Calculated properties

* ZrNbMoIr intermetallic [F-43m, #216]: DFT-r2SCAN DOS at E<sub>F</sub> 0.32 per eV per atom